Calculated properties

formula	space group	case	method	remark	result
Sc₂PtPd	-	(110) thin film, around 9 angstroms thick, outermost palladium swapped out for ruthenium	DFT (r2SCAN)	-	work function 3.92 eV
SrPdNiGa₅ (010)	Imm2, orthorhombic	thickness t = 10.7 Å	HSE12s	-	work function 3.85 eV
EuIr2Si2	I4/mmm	(100) surface, 8.1 Å film	DFT (PBEsol)	-	work function 4.22 eV
β-AgAlO₂	-	selenium replacing silver (Se_Ag), site fraction 1/8	hybrid DFT (HSE06)	doubtful: it includes the strain energy of another functional's geometry	substitution energy 2.14 eV
HfZr7N8	P-6m2	-	MACE-MPA-0 (machine-learned potential)	-	formation energy -1.71 eV/atom
PbMn₂I₆	C2/m, monoclinic	isolated sheet, 1-layer	rVV10	-	formation energy -0.71 eV/atom
BeCN2	I-42d	(110) surface, 13.6 Å film	hybrid DFT (HSE06)	-	calculated band gap 5.71 eV
Sr₂In	P31m, trigonal	neutral vacancy on the indium sublattice (V_In) (9-fold site), 27-atom simulation cell, Sr-rich chemical potentials	optB88-vdW	doubtful: it includes the strain energy of another functional's geometry	formation energy 0.30 eV
Mn₂FePtNi₂	P4mm, tetragonal	-	hybrid DFT (HSE06)	doubtful: it includes the strain energy of another functional's geometry	formation energy -0.40 eV/atom
MgSc₂Hf (101̄0)	R3̄m, rhombohedral	thickness t = 5.5 Å	hybrid DFT (HSE06)	-	work function 3.47 eV
CaLaIrCu	Amm2	-	DFT (PBEsol)	-	formation energy -0.36 eV/atom
CsRbH₂Cl₄	I422, tetragonal	-	PET-OMat-S (machine-learned potential)	-	formation energy -1.43 eV/atom